Relaxed structures from a DFT study of interstitial H near the interface of SiO2 on Si0.75Ge0.25(110) strained to Si

They can include metastable forms and reference structures, such as a clean host or a free molecule. Learned potentials proposed many of the starting structures, and made any amorphous part.

A periodic cell (Ge24H7O73Si128, charge +1), relaxed in r2SCAN:
232
Lattice="10.8886 0 0 0 11.5491 0 -0.1192 0.8476 31.2664" pbc="T T T"
Si 1.499 0.333 0.619
Si 7.938 2.172 0.633
Si 1.514 4.107 0.557
Si 7.97 6.084 0.63
Si 1.47 7.91 0.65
Si 2.868 6.049 0.675
Si 2.733 9.892 0.702
Si 2.905 2.213 0.779
Si 6.686 4.143 0.836
Si 6.719 8.044 0.841
Si 8.085 9.941 0.807
Si 6.646 0.222 0.855
Si 0.01 0.309 2.503
Si 9.502 2.209 2.452
Si 0.024 4.127 2.461
Si 9.501 6.03 2.461
Ge 0.02 7.956 2.566
Si 9.548 9.93 2.621
Si 4.035 6.053 2.708
Si 3.995 9.911 2.69
Si 5.356 0.252 2.781
Si 4.053 2.185 2.79
Ge 5.406 4.127 2.809
Ge 5.401 8 2.79
Si 1.244 0.273 4.539
Si 8.166 2.196 4.461
Si 1.292 4.162 4.491
Si 8.205 6.046 4.49
Si 6.792 0.291 4.616
Ge 2.618 2.201 4.646
Si 2.673 6.049 4.6
Si 1.305 7.946 4.605
Ge 2.649 9.904 4.631
Ge 8.189 9.905 4.6
Si 6.862 4.131 4.655
Si 6.83 7.948 4.667
Si 10.854 0.244 6.504
Ge 9.472 2.169 6.474
Ge -0.016 4.149 6.493
Si 4.085 6.042 6.502
Si 9.502 6.087 6.461
Si -0.022 7.978 6.545
Si 5.461 0.257 6.556
Ge 4.081 2.207 6.589
Si 5.473 4.143 6.551
Si 5.437 7.97 6.566
Si 4.086 9.898 6.557
Si 9.517 9.888 6.577
Ge 8.127 6.058 8.417
Ge 1.349 0.263 8.464
Si 6.796 0.262 8.484
Si 2.705 2.216 8.528
Si 8.129 2.186 8.461
Si 1.339 4.103 8.478
Si 6.779 4.098 8.487
Ge 2.721 6.046 8.472
Si 1.342 7.992 8.472
Si 6.753 8.001 8.52
Si 2.741 9.87 8.495
Si 8.149 9.893 8.493
Si 9.493 2.181 10.387
Si -0.009 4.08 10.407
Si 4.081 6.078 10.43
Ge 9.547 6.056 10.392
Si 0.021 8.012 10.426
Si 9.517 9.892 10.409
Si -0.031 11.813 10.429
Ge 5.41 11.808 10.439
Si 4.017 2.195 10.461
Ge 5.42 4.118 10.453
Si 5.433 7.979 10.474
Si 4.042 9.856 10.462
Si 8.137 2.184 12.315
Si 1.351 11.795 12.347
Si 2.682 2.179 12.39
Si 1.323 4.093 12.35
Si 6.786 4.087 12.406
Ge 8.14 6.044 12.379
Ge 2.681 6.055 12.356
Si 1.314 8.011 12.401
Si 6.748 7.981 12.432
Si 2.714 9.89 12.41
Ge 8.165 9.888 12.382
Si 6.781 11.825 12.395
Ge 9.53 2.203 14.243
Si 4.06 2.161 14.298
Si 0.013 4.141 14.298
Si 5.429 4.061 14.326
Ge 4.102 6.054 14.342
Si 9.536 6.053 14.303
Si -0.024 7.97 14.347
Ge 0.021 11.767 14.333
Si 5.422 11.816 14.314
Si 5.43 8.02 14.394
Si 4.038 9.909 14.382
Si 9.488 9.854 14.372
Si 1.466 4.083 16.159
Ge 8.088 6.04 16.196
Si 6.752 11.816 16.249
Si 2.784 2.152 16.258
Ge 8.209 2.173 16.258
Si 6.761 4.072 16.252
Si 2.73 6.023 16.287
Si 8.074 9.898 16.257
Si 1.354 11.837 16.321
Ge 1.318 7.967 16.353
Si 6.694 8.002 16.391
Si 2.719 9.916 16.371
Si 0.181 4.164 18.061
Si 9.521 5.923 18.058
Si 4.12 2.167 18.208
Si 9.657 2.303 18.175
Si 5.477 4.075 18.218
Si 4.081 5.953 18.197
Si 10.651 7.973 18.219
Si 9.4 9.973 18.164
Si -0.032 11.805 18.241
Si 5.456 11.782 18.21
Si 5.292 7.935 18.373
Si 4.002 9.961 18.376
H 3.208 2.18 19.395
O 8.636 2.734 19.402
O 8.617 5.491 19.377
O 1.045 4.311 19.529
O 6.441 11.73 19.534
O 6.393 4.091 19.604
O 3.221 5.846 19.644
O 8.538 10.1 19.574
O 0.865 11.607 19.613
O 6.099 7.669 19.81
O 3.118 10.248 19.759
Si 7.973 4.112 19.941
Si 1.875 5.402 20.343
Si 0.232 7.976 20.49
Si 7.43 10.86 20.464
Si 1.766 10.657 20.56
O 1.03 6.601 20.98
O 1.034 9.284 20.999
H 9.82 7.943 21.179
Si 6.106 8.198 21.331
O 6.649 9.722 21.313
O 8.279 4.116 21.507
O 8.086 11.902 21.515
O 2.349 4.72 21.918
O 1.967 11.47 21.935
O 4.62 8.23 22.002
O 6.979 7.218 22.307
O 3.011 2.159 22.493
O 4.933 4.008 22.567
H 1.859 5.256 22.572
Si 3.389 3.661 22.831
Si 8.74 4.623 22.946
Si 7.686 0.853 22.996
O 6.576 2.03 22.977
O 9.195 6.185 23.003
Si 2.053 0.986 23.131
O 10.003 3.764 23.46
Si 8.104 7.298 23.489
O 0.691 1.704 23.619
Si 6.102 3.433 23.595
Si 4.442 8.368 23.609
O 8.415 8.892 23.653
O 9.002 1.342 23.767
O 7.378 4.391 23.823
O 7.01 11.19 23.789
O 3.209 9.324 23.982
Si 10.203 2.319 24.186
O 4.086 6.886 24.204
O 5.823 8.938 24.246
O 2.925 4.047 24.321
Si 7.228 9.734 24.415
O 2.722 11.836 24.429
O 0.803 10.18 24.808
O 5.336 3.292 25.023
O 7.834 6.861 25.043
H 0.331 9.369 25.005
Si 2.405 10.328 24.972
Si 3.924 3.821 25.621
O 10.134 2.555 25.787
Si 3.611 6.735 25.757
O 2.002 6.944 25.847
O 7.601 9.942 25.971
O 10.297 7.178 26.115
O 9.086 4.899 26.322
O 4.037 5.273 26.316
Si 8.817 6.495 26.287
H 6.717 0.736 26.493
O 2.87 10.077 26.503
O 3.297 2.701 26.563
O 4.365 7.897 26.562
Si 0.805 7.05 26.937
Si 9.466 3.458 26.962
Si 6.788 10.916 27.003
O 5.312 10.32 27.17
Si 4.075 9.321 27.287
O 8.126 2.819 27.612
O 8.143 7.058 27.633
O 1.372 1.336 27.789
O 0.868 5.783 27.905
O 1.029 8.34 27.865
Si 2.65 2.296 27.984
O 10.479 3.603 28.216
O 7.487 10.883 28.456
O 9.868 12.046 28.548
O 2.178 3.659 28.723
O 9.7 9.444 28.7
Si 0.788 4.482 28.843
O 3.862 8.918 28.838
O 3.73 1.489 28.874
O 7.364 4.968 28.898
Si 7.444 3.37 28.983
Si 7.421 6.566 28.99
Si 0.541 12.146 28.963
O 5.923 2.846 29.057
O 5.917 7.172 29.061
Si 0.375 9.204 29.054
O 1.125 10.64 29.117
Si 8.946 10.823 29.1
Si 4.768 8.012 29.846
Si 4.809 2.075 29.931
O 8.303 2.931 30.296
O 8.315 6.987 30.285
O 0.669 1.355 30.389
O 0.543 4.878 30.387
O 0.502 8.523 30.508
O 3.78 7.002 30.638
O 8.883 10.909 30.705
O 5.535 0.916 30.786
H 3.559 10.757 30.829
O 4.011 3.07 30.923
O 5.522 9.018 30.857
H 5.596 5.041 30.981

A periodic cell (Ge24H7O73Si128, charge -1), relaxed in r2SCAN:
232
Lattice="10.8886 0 0 0 11.5491 0 -0.1192 0.8476 31.2664" pbc="T T T"
Si 1.502 4.094 0.542
Si 1.496 0.329 0.613
Si 7.935 2.162 0.626
Si 7.969 6.081 0.616
Si 1.462 7.904 0.636
Si 2.857 6.037 0.669
Si 2.727 9.886 0.694
Si 6.631 0.218 0.844
Si 2.902 2.208 0.771
Si 6.686 4.137 0.824
Si 6.713 8.037 0.831
Si 8.075 9.94 0.794
Si 9.494 2.203 2.449
Si 0.005 0.304 2.498
Si 0.018 4.122 2.452
Si 9.494 6.026 2.452
Ge 0.015 7.953 2.551
Si 9.538 9.926 2.61
Si 4.025 6.048 2.701
Si 3.988 9.907 2.684
Si 5.348 0.249 2.775
Si 4.047 2.183 2.783
Ge 5.404 4.125 2.799
Ge 5.394 7.995 2.782
Si 1.236 0.27 4.535
Si 8.16 2.193 4.459
Si 1.282 4.16 4.486
Si 8.199 6.044 4.484
Si 6.783 0.29 4.61
Ge 2.612 2.199 4.64
Si 6.854 4.129 4.65
Si 2.666 6.047 4.594
Si 1.296 7.943 4.59
Ge 2.643 9.901 4.626
Ge 8.182 9.903 4.592
Si 6.821 7.945 4.662
Si 10.849 0.244 6.503
Ge 9.463 2.169 6.475
Si 5.467 4.143 6.548
Ge -0.023 4.15 6.49
Si 4.076 6.041 6.498
Si 9.492 6.087 6.458
Si 10.86 7.979 6.526
Si 5.455 0.257 6.554
Ge 4.072 2.207 6.587
Si 5.431 7.97 6.563
Si 4.078 9.898 6.555
Si 9.508 9.888 6.57
Ge 8.121 6.059 8.419
Si 1.332 7.995 8.449
Ge 1.338 0.265 8.469
Si 6.785 0.264 8.486
Si 2.696 2.219 8.528
Si 8.122 2.188 8.465
Si 1.329 4.106 8.478
Si 6.769 4.1 8.487
Ge 2.713 6.049 8.468
Si 6.744 8.003 8.519
Si 2.734 9.872 8.493
Si 8.142 9.896 8.489
Si 9.484 2.184 10.394
Si -0.016 4.084 10.41
Si 4.069 6.081 10.429
Ge 9.538 6.06 10.398
Si 0.018 8.015 10.4
Si 9.509 9.895 10.406
Si -0.039 11.816 10.439
Ge 5.4 11.813 10.443
Si 4.004 2.2 10.463
Ge 5.412 4.121 10.455
Si 5.423 7.984 10.474
Si 4.029 9.861 10.465
Si 8.129 2.187 12.325
Si 2.675 2.184 12.396
Si 1.313 4.099 12.356
Si 6.776 4.089 12.411
Ge 8.129 6.048 12.388
Ge 2.672 6.063 12.354
Si 1.299 8.017 12.37
Si 6.737 7.988 12.432
Si 2.703 9.894 12.415
Ge 8.155 9.896 12.379
Si 1.338 11.801 12.365
Si 6.769 11.831 12.403
Si 4.055 2.168 14.307
Ge 9.514 2.212 14.262
Si 5.424 4.072 14.336
Si -0.001 4.152 14.303
Ge 4.089 6.062 14.343
Si 9.528 6.07 14.308
Si -0.018 7.978 14.311
Si 5.415 11.817 14.333
Si 5.42 8.028 14.395
Si 4.02 9.913 14.397
Si 9.483 9.853 14.361
Ge 0.009 11.773 14.358
Si 1.446 4.105 16.163
Ge 8.104 6.06 16.223
Si 2.757 2.165 16.254
Ge 8.199 2.185 16.288
Si 6.751 4.097 16.269
Si 2.696 6.058 16.263
Si 8.093 9.894 16.26
Si 6.757 11.809 16.269
Ge 1.23 7.968 16.359
Si 6.695 8.013 16.384
Si 2.68 9.89 16.371
Si 1.346 11.835 16.352
Si 0.182 4.213 18.089
Si 9.542 5.989 18.097
Si 4.098 2.181 18.198
Si 9.681 2.321 18.196
Si 5.427 4.111 18.225
Si 4.01 5.995 18.204
Si 9.422 9.92 18.175
Si 5.419 11.786 18.216
Si -0.048 11.781 18.284
Si 5.28 7.942 18.358
Si 10.738 7.981 18.387
Si 3.967 9.955 18.385
H 3.173 2.173 19.372
O 8.622 2.742 19.396
O 8.58 5.495 19.356
O 1.05 4.352 19.501
O 8.464 10.131 19.508
O 6.37 4.093 19.59
O 3.106 5.995 19.575
O 6.372 11.75 19.565
O 0.82 11.527 19.664
O 6.097 7.672 19.789
O 3.098 10.24 19.768
Si 7.95 4.122 19.93
Si 1.897 5.375 20.449
Si 7.398 10.868 20.449
Si 1.747 10.591 20.62
Si 0.08 7.924 20.774
O 1.012 6.554 21.064
O 1.091 9.22 21.128
Si 6.119 8.191 21.313
O 6.639 9.722 21.308
O 8.24 4.124 21.499
O 8.084 11.89 21.501
O 2.525 4.516 21.667
O 4.641 8.21 21.999
O 1.988 11.473 21.959
O 7 7.219 22.29
O 3.135 2.117 22.605
O 4.983 4 22.586
Si 3.383 3.711 22.734
Si 8.736 4.593 22.94
Si 7.718 0.831 22.994
O 6.628 2.015 23.006
O 9.203 6.149 23.017
Si 2.124 0.987 23.158
O 9.989 3.709 23.427
Si 8.133 7.289 23.458
H 1.115 7.651 23.487
Si 6.109 3.415 23.606
H 0.434 7.386 23.616
Si 4.461 8.339 23.6
O 0.744 1.688 23.652
O 8.436 8.884 23.654
O 9.064 1.262 23.755
O 7.034 11.173 23.792
O 7.4 4.362 23.851
O 3.216 9.283 23.976
Si 10.234 2.286 24.162
O 4.133 6.87 24.223
O 5.829 8.935 24.249
O 2.965 4.082 24.271
H 0.454 9.426 24.252
Si 7.242 9.716 24.409
O 2.731 11.786 24.47
O 0.818 10.006 24.926
O 5.362 3.257 25.048
O 7.843 6.868 25.026
Si 2.412 10.275 24.973
Si 3.924 3.809 25.555
O 10.129 2.539 25.771
Si 3.641 6.698 25.76
O 2.04 6.929 25.887
O 7.598 9.927 25.975
O 10.3 7.143 26.123
O 9.061 4.885 26.323
O 4.06 5.237 26.319
Si 8.816 6.484 26.264
O 3.27 2.703 26.519
O 2.891 10.049 26.51
H 6.67 12.263 26.474
O 4.395 7.858 26.586
Si 9.466 3.445 26.935
Si 0.814 7.054 26.924
Si 6.778 10.901 26.992
O 5.324 10.278 27.224
Si 4.081 9.282 27.287
O 8.135 2.799 27.614
O 8.133 7.045 27.618
O 1.379 1.329 27.784
Si 2.653 2.304 27.941
O 0.864 5.799 27.925
O 1.024 8.336 27.873
O 10.481 3.597 28.194
O 7.491 10.913 28.445
O 9.875 12.054 28.548
O 2.175 3.653 28.71
O 9.69 9.45 28.703
O 3.738 1.504 28.844
Si 0.787 4.479 28.822
O 3.845 8.882 28.845
O 7.391 4.957 28.918
Si 7.462 3.358 28.978
Si 7.43 6.557 28.978
Si 0.367 9.203 29.043
Si 0.548 12.146 28.956
O 5.936 2.849 29.069
O 5.921 7.147 29.076
O 1.12 10.638 29.127
Si 8.944 10.835 29.089
Si 4.764 7.989 29.842
Si 4.805 2.077 29.912
O 8.314 2.912 30.298
O 8.321 6.992 30.277
O 0.671 1.355 30.386
O 0.535 4.851 30.378
O 0.485 8.525 30.505
O 3.786 6.976 30.649
O 8.874 10.921 30.697
O 5.518 0.913 30.778
H 3.555 10.752 30.823
O 4.005 3.066 30.914
O 5.512 9.005 30.852
H 5.592 5.03 30.974

A periodic cell (Ge24H7O73Si128, charge -1), relaxed in r2SCAN:
232
Lattice="10.8886 0 0 0 11.5491 0 -0.1192 0.8476 31.2664" pbc="T T T"
Si 1.498 4.091 0.538
Si 1.508 0.327 0.61
Si 7.937 2.154 0.636
Si 7.965 6.082 0.616
Si 1.465 7.902 0.611
Si 2.851 6.028 0.682
Si 2.731 9.881 0.687
Si 2.904 2.211 0.775
Si 6.691 4.133 0.828
Si 6.704 8.036 0.816
Si 8.073 9.938 0.78
Si 6.628 0.214 0.85
Si 0.014 4.118 2.45
Si 0.007 0.298 2.493
Si 9.496 2.196 2.456
Si 9.494 6.026 2.451
Ge 0.021 7.951 2.543
Si 9.536 9.92 2.603
Si 4.022 6.05 2.713
Si 3.986 9.904 2.682
Si 5.345 0.246 2.78
Si 4.05 2.185 2.788
Ge 5.405 4.128 2.8
Ge 5.395 7.996 2.778
Si 1.236 0.267 4.532
Si 8.158 2.191 4.46
Si 1.282 4.158 4.482
Si 8.201 6.044 4.483
Si 6.783 0.285 4.612
Ge 2.611 2.198 4.639
Si 2.665 6.046 4.603
Si 1.294 7.942 4.593
Ge 2.642 9.898 4.625
Ge 8.185 9.901 4.589
Si 6.856 4.13 4.65
Si 6.821 7.945 4.659
Si 10.849 0.243 6.5
Ge 9.463 2.167 6.473
Ge -0.023 4.149 6.487
Si 5.468 4.142 6.548
Si 4.077 6.041 6.501
Si 9.493 6.086 6.457
Si 10.861 7.978 6.538
Si 5.455 0.254 6.553
Ge 4.072 2.205 6.585
Si 5.432 7.969 6.561
Si 4.077 9.895 6.554
Si 9.509 9.887 6.57
Ge 8.121 6.059 8.416
Ge 1.341 0.264 8.464
Si 6.787 0.262 8.483
Si 2.7 2.218 8.527
Si 8.123 2.187 8.461
Si 1.331 4.104 8.473
Si 6.771 4.099 8.487
Ge 2.715 6.048 8.47
Si 1.333 7.993 8.468
Si 6.745 8.003 8.517
Si 2.736 9.871 8.494
Si 8.144 9.895 8.489
Si 9.485 2.184 10.387
Si -0.014 4.083 10.403
Si 4.073 6.082 10.427
Ge 9.538 6.059 10.394
Si 0.015 8.015 10.425
Si 9.51 9.896 10.408
Si -0.036 11.816 10.432
Ge 5.403 11.812 10.44
Si 4.008 2.199 10.462
Ge 5.415 4.122 10.455
Si 5.428 7.984 10.475
Si 4.032 9.859 10.464
Si 8.131 2.189 12.316
Si 1.316 4.099 12.347
Si 2.676 2.184 12.393
Si 6.779 4.091 12.412
Ge 2.676 6.062 12.351
Ge 8.133 6.051 12.383
Si 1.304 8.016 12.404
Si 6.74 7.989 12.435
Si 2.706 9.896 12.415
Ge 8.161 9.895 12.383
Si 1.341 11.802 12.356
Si 6.773 11.83 12.396
Ge 9.518 2.214 14.247
Si 4.053 2.168 14.303
Si 0.007 4.15 14.293
Si 5.423 4.069 14.333
Ge 4.097 6.064 14.333
Si 9.527 6.062 14.309
Ge 0.014 11.778 14.347
Si 5.416 11.821 14.318
Si -0.027 7.977 14.355
Si 5.426 8.03 14.4
Si 4.027 9.915 14.39
Si 9.484 9.861 14.373
Si 1.454 4.095 16.151
Ge 8.076 6.051 16.201
Si 6.757 11.823 16.246
Si 2.776 2.163 16.264
Ge 8.2 2.19 16.264
Si 6.737 4.088 16.272
Si 2.725 6.032 16.266
Si 8.08 9.904 16.26
Si 1.348 11.845 16.338
Ge 1.3 7.97 16.372
Si 6.687 8.017 16.401
Si 2.709 9.921 16.381
Si 0.185 4.185 18.069
Si 9.517 5.936 18.057
Si 4.114 2.176 18.217
Si 9.662 2.317 18.176
Si 5.439 4.109 18.248
Si 4.028 5.99 18.209
Si 9.411 9.958 18.173
Si 5.463 11.798 18.209
Si 10.665 7.966 18.266
Si -0.036 11.803 18.271
Si 5.277 7.948 18.388
Si 4.003 9.984 18.387
H 3.188 2.157 19.388
O 8.609 2.748 19.367
O 8.588 5.5 19.351
O 1.05 4.318 19.479
O 6.458 11.745 19.516
O 6.381 4.106 19.607
O 3.083 5.989 19.552
O 8.515 10.087 19.552
O 0.862 11.585 19.626
O 6.059 7.678 19.824
O 3.142 10.311 19.757
Si 7.963 4.123 19.946
Si 1.903 5.326 20.433
Si 7.429 10.861 20.465
Si 0.275 7.925 20.559
Si 1.785 10.662 20.601
O 0.982 6.524 20.994
O 1.108 9.246 20.963
H 9.829 7.98 21.177
O 6.627 9.733 21.291
Si 6.071 8.211 21.359
O 8.306 4.111 21.493
O 8.111 11.89 21.5
O 2.51 4.503 21.662
O 4.595 8.274 22.021
O 1.97 11.475 21.958
O 6.962 7.225 22.298
O 3.114 2.093 22.574
O 4.962 3.983 22.553
Si 3.368 3.674 22.731
Si 7.727 0.844 22.995
O 6.626 2.02 22.952
Si 8.741 4.607 22.955
O 9.162 6.173 22.992
Si 2.121 0.961 23.203
H 0.455 7.646 23.365
O 9.994 3.747 23.47
Si 8.09 7.294 23.488
O 0.746 1.722 23.631
Si 6.096 3.407 23.574
Si 4.4 8.404 23.641
O 9.053 1.315 23.749
H 0.467 8.323 23.691
O 8.387 8.883 23.652
O 7.377 4.369 23.812
O 7.041 11.19 23.784
O 3.181 9.322 24.048
Si 10.248 2.301 24.177
O 4.132 6.894 24.21
O 2.953 4.059 24.257
O 5.809 8.964 24.251
Si 7.222 9.735 24.422
O 2.759 11.796 24.485
O 5.357 3.247 25.015
O 7.809 6.847 25.04
O 0.733 10.068 24.987
Si 2.253 10.294 25.039
Si 3.925 3.808 25.539
Si 3.618 6.703 25.737
O 10.141 2.543 25.786
O 2.014 6.894 25.848
O 7.567 9.951 25.987
O 10.269 7.122 26.129
O 9.018 4.869 26.33
O 4.061 5.238 26.284
Si 8.795 6.474 26.273
O 3.293 2.709 26.523
H 6.497 12.222 26.488
O 4.357 7.835 26.606
O 2.936 10.101 26.553
Si 9.467 3.443 26.944
Si 0.801 7.075 26.886
Si 6.732 10.882 27.029
Si 4.045 9.258 27.318
O 5.369 10.149 27.401
O 8.147 2.781 27.634
O 8.111 7.039 27.626
O 1.391 1.351 27.786
O 1.022 8.345 27.85
Si 2.663 2.322 27.938
O 0.864 5.83 27.922
O 10.482 3.621 28.199
O 7.515 10.993 28.443
O 9.898 12.084 28.565
O 2.184 3.675 28.703
O 9.694 9.473 28.706
Si 0.796 4.507 28.804
O 3.739 1.523 28.856
O 3.775 8.806 28.875
Si 0.573 12.154 28.949
Si 7.48 3.346 28.994
O 7.42 4.945 28.955
Si 7.426 6.547 28.987
Si 0.376 9.216 29.014
O 5.951 2.852 29.097
O 5.911 7.111 29.103
O 1.134 10.646 29.138
Si 8.961 10.866 29.081
Si 4.744 7.957 29.847
Si 4.806 2.085 29.921
O 8.327 2.895 30.32
O 8.32 6.998 30.285
O 0.698 1.363 30.386
O 0.545 4.863 30.374
O 0.494 8.529 30.485
O 3.811 6.931 30.697
O 8.88 10.935 30.699
O 5.505 0.916 30.796
O 5.495 8.99 30.85
H 3.571 10.752 30.827
O 4.012 3.075 30.93
H 5.594 5.018 30.984

A periodic cell (Ge24H7O73Si128, charge +1), relaxed in HSE06:
232
Lattice="10.8886 0 0 0 11.5491 0 -0.1192 0.8476 31.2664" pbc="T T T"
Si 1.503 0.317 0.643
Si 1.515 4.091 0.562
Si 7.967 6.076 0.642
Si 7.938 2.162 0.656
Si 2.866 6.035 0.687
Si 1.472 7.897 0.661
Si 2.734 9.878 0.723
Si 2.904 2.2 0.794
Si 8.066 9.934 0.815
Si 6.634 0.219 0.871
Si 6.689 4.133 0.855
Si 6.711 8.031 0.851
Si 0.008 0.303 2.518
Si 9.505 2.203 2.468
Si 0.023 4.122 2.464
Si 9.5 6.024 2.47
Ge 0.018 7.951 2.573
Si 9.546 9.926 2.62
Si 4.035 6.047 2.719
Si 3.997 9.905 2.707
Si 5.353 0.247 2.798
Si 4.057 2.18 2.801
Ge 5.41 4.124 2.827
Ge 5.398 7.993 2.805
Si 1.245 0.271 4.547
Si 8.169 2.195 4.467
Si 1.294 4.164 4.49
Si 8.21 6.045 4.496
Si 6.796 0.292 4.622
Si 2.675 6.049 4.605
Si 1.308 7.944 4.608
Ge 2.652 9.903 4.644
Ge 8.193 9.906 4.602
Ge 2.617 2.201 4.652
Si 6.871 4.131 4.667
Si 6.837 7.946 4.676
Si 10.86 0.246 6.508
Ge 9.479 2.172 6.475
Ge -0.01 4.155 6.492
Si 4.096 6.047 6.498
Si 9.51 6.093 6.46
Si -0.016 7.984 6.541
Si 5.471 0.261 6.561
Ge 4.09 2.212 6.59
Si 5.482 4.149 6.556
Si 5.446 7.975 6.571
Si 4.098 9.902 6.562
Si 9.524 9.892 6.577
Ge 8.136 6.068 8.415
Ge 1.361 0.273 8.463
Si 6.809 0.272 8.483
Si 2.715 2.228 8.528
Si 8.141 2.195 8.46
Si 1.35 4.112 8.472
Si 6.791 4.105 8.487
Ge 2.731 6.056 8.463
Si 1.355 8.003 8.456
Si 6.764 8.014 8.521
Si 2.754 9.879 8.495
Si 8.16 9.904 8.491
Si -0.015 0.282 10.428
Si 9.506 2.196 10.38
Si 0.009 4.089 10.401
Ge 5.431 4.131 10.448
Si 4.098 6.095 10.415
Ge 9.567 6.069 10.385
Si 0.034 8.031 10.402
Si 9.533 9.912 10.401
Ge 5.42 11.824 10.433
Si 4.026 2.21 10.458
Si 5.447 7.996 10.472
Si 4.055 9.87 10.458
Si 8.145 2.204 12.301
Si 1.347 4.108 12.338
Ge 2.703 6.073 12.337
Si 1.373 11.818 12.341
Si 2.713 2.197 12.395
Si 6.796 4.104 12.402
Ge 8.145 6.063 12.362
Si 1.345 8.035 12.355
Si 6.759 8.005 12.429
Si 2.737 9.915 12.405
Ge 8.172 9.913 12.367
Si 6.788 11.849 12.39
Ge 9.537 2.23 14.224
Si 4.095 2.188 14.308
Si 5.461 4.097 14.332
Si 0.031 4.159 14.275
Ge 4.119 6.083 14.325
Si 9.558 6.073 14.275
Si -0.026 7.997 14.259
Si 9.507 9.884 14.349
Ge 0.037 11.798 14.32
Si 5.454 11.828 14.324
Si 5.452 8.048 14.394
Si 4.055 9.933 14.38
Si 1.471 4.106 16.132
Ge 8.223 2.207 16.242
Ge 8.13 6.107 16.179
Si 2.805 2.181 16.255
Si 6.782 4.117 16.275
Si 2.74 6.034 16.258
Ge 1.332 7.991 16.262
Si 8.126 9.896 16.253
Si 6.791 11.832 16.262
Si 1.37 11.87 16.303
Si 6.705 8.038 16.407
Si 2.727 9.953 16.364
Si 10.508 8.011 17.927
Si 0.24 4.167 18.073
Si 9.567 5.902 18.102
Si 4.143 2.187 18.2
Si 9.663 2.346 18.156
Si 5.459 4.122 18.227
Si 4.032 5.994 18.208
Si 9.435 10.058 18.218
Si 5.472 11.795 18.208
Si 0.015 11.879 18.243
Si 5.284 7.95 18.378
Si 4.005 9.982 18.378
O 8.591 5.507 19.348
H 3.233 2.177 19.381
O 8.618 2.763 19.354
O 1.095 4.288 19.479
O 6.438 11.723 19.537
O 6.384 4.122 19.595
O 3.119 5.968 19.57
O 8.543 10.135 19.58
O 0.919 11.688 19.592
O 6.075 7.673 19.809
O 3.138 10.295 19.754
Si 7.96 4.125 19.935
Si 1.896 5.351 20.415
Si 1.747 10.648 20.523
Si 7.419 10.867 20.486
O 0.959 9.241 20.652
O 0.915 6.566 20.804
H 9.79 7.982 21.149
Si 6.096 8.186 21.341
O 6.652 9.704 21.294
Si 0.344 7.95 21.446
O 8.3 4.111 21.478
O 8.073 11.895 21.536
O 2.44 4.591 21.718
O 4.62 8.232 22.013
O 1.872 11.358 21.96
O 6.972 7.204 22.3
O 2.944 2.096 22.474
O 4.876 3.916 22.549
Si 3.277 3.661 22.721
H 0.686 8.017 22.873
Si 7.659 0.819 23.03
O 6.568 1.997 22.995
Si 8.693 4.581 22.952
O 9.16 6.142 23.014
Si 2.007 0.944 23.119
O 9.913 3.689 23.482
Si 8.077 7.257 23.503
O 0.628 1.627 23.617
Si 6.027 3.396 23.578
Si 4.438 8.339 23.623
O 8.403 8.848 23.662
O 8.965 1.259 23.836
O 7.3 4.381 23.768
O 6.968 11.133 23.768
O 3.217 9.308 23.986
Si 10.165 2.26 24.207
O 4.072 6.869 24.207
O 2.887 3.977 24.265
O 5.826 8.883 24.264
Si 7.219 9.697 24.419
O 2.676 11.794 24.419
O 0.801 10.104 24.844
O 5.309 3.258 25.025
Si 2.399 10.295 24.98
O 7.822 6.827 25.059
H 0.352 9.295 25.086
Si 3.864 3.772 25.552
Si 3.576 6.689 25.744
O 10.12 2.519 25.808
O 1.976 6.942 25.855
O 7.609 9.936 25.963
O 10.278 7.145 26.144
O 9.065 4.867 26.338
O 3.971 5.217 26.276
Si 8.803 6.46 26.301
O 3.257 2.668 26.536
O 2.892 10.045 26.504
H 6.661 12.254 26.49
O 4.338 7.831 26.578
Si 0.794 7.031 26.95
Si 9.464 3.433 26.974
Si 6.779 10.888 26.998
O 5.333 10.238 27.184
Si 4.078 9.263 27.285
O 8.128 7.025 27.647
O 8.135 2.797 27.651
O 1.382 1.308 27.827
O 0.876 5.778 27.932
O 1.003 8.324 27.88
Si 2.654 2.283 27.97
O 10.485 3.598 28.217
O 7.497 10.882 28.441
O 9.879 12.028 28.578
O 2.18 3.64 28.72
O 9.693 9.431 28.736
Si 0.798 4.466 28.844
O 3.864 8.88 28.844
O 3.75 1.499 28.865
O 7.382 4.95 28.946
Si 7.46 3.354 29.016
Si 7.422 6.546 29.011
Si 0.549 12.121 28.992
O 5.941 2.841 29.103
O 5.918 7.14 29.093
Si 0.367 9.186 29.073
Si 8.941 10.815 29.109
O 1.123 10.615 29.151
Si 4.806 2.074 29.941
Si 4.767 7.986 29.857
O 8.314 2.92 30.333
O 8.312 6.979 30.305
O 0.672 1.323 30.422
O 0.56 4.851 30.394
O 0.503 8.507 30.528
O 3.78 6.984 30.662
O 8.845 10.905 30.711
O 5.517 0.917 30.814
O 3.999 3.059 30.936
O 5.515 8.992 30.872
H 3.567 10.746 30.858
H 5.589 5.024 31.011
